Task: estimate the r2SCAN molecular dynamics result for one impact of a neutral 4 eV Xe atom on bare Pt(111) (incident at 45° from the normal, on a line that passes 1.84 Å from Pt at the top and 1.91 Å from Pt at the top, slab at 0 K) (remark: one trajectory, not a mean).
Answer: kinetic energy of the atoms that stay (at the run's end, after 527 fs) 0.53 eV, gain in potential energy (at the run's end, after 527 fs) 0.51 eV and energy carried off by the damping that stands for the surrounding solid (at the run's end, after 527 fs) 0.46 eV

Task: estimate the r2SCAN molecular dynamics result for one impact of a neutral 25 eV Ar atom on Si(100)-(2×1) surface with all dimers doubly occupied by F (one per dimer atom) (incident along the normal, aimed at a point 0.1 Å from the highest Si atom, on a line that passes 0.59 Å from F 1.5 Å above the top and 0.10 Å from Si at the top, slab at 0 K) (remark: one trajectory, not a mean).
Answer: kinetic energy of the atoms that stay (at the run's end, after 451 fs) 5.82 eV, gain in potential energy (at the run's end, after 451 fs) 9.57 eV and energy carried off by the damping that stands for the surrounding solid (at the run's end, after 451 fs) 9.04 eV

Q: What does r2SCAN molecular dynamics give for one impact of a neutral 25 eV H atom on monoclinic-phase HfO2(-111) without adsorbates (incident along the normal, aimed at a point 0.1 Å from the highest Hf atom, on a line that passes 1.69 Å from O at the top and 0.10 Å from Hf 0.9 Å below the top, slab at 0 K) (remark: one trajectory, not a mean)?
A: The kinetic energy of the atoms that stay (at the run's end, after 71 fs) is 0.14 eV, the gain in potential energy (at the run's end, after 71 fs) is 0.42 eV and the energy carried off by the damping that stands for the surrounding solid (at the run's end, after 71 fs) is 0.00 eV.

Q: What does r2SCAN molecular dynamics give for one impact of a neutral 8 eV He atom on bare W(100) (incident along the normal, on a line that passes 1.65 Å from W at the top and 1.80 Å from W at the top, slab at 0 K) (remark: one trajectory, not a mean)?
A: The kinetic energy of the atoms that stay (at the run's end, after 114 fs) is 0.36 eV, the gain in potential energy (at the run's end, after 114 fs) is 0.32 eV and the energy carried off by the damping that stands for the surrounding solid (at the run's end, after 114 fs) is 0.02 eV.

Task: estimate the r2SCAN molecular dynamics result for one impact of a neutral 14 eV Ar atom on graphite(0001) (incident at 45° from the normal, on a line that passes 1.90 Å from C at the top and 1.47 Å from C at the top, slab at 0 K) (remark: one trajectory, not a mean).
Answer: kinetic energy of the atoms that stay (at the run's end, after 170 fs) 3.90 eV, gain in potential energy (at the run's end, after 170 fs) 2.66 eV and energy carried off by the damping that stands for the surrounding solid (at the run's end, after 170 fs) 1.26 eV